## CoCu (space group P6̄m2), +2.25% biaxial strain in the (10-10) plane
MEAM (force field) results
energy difference ΔE with respect to the unstrained lattice: 9.821 meV atom⁻¹
average in-plane normal stress (+ tensile, − compressive): 5.798 GPa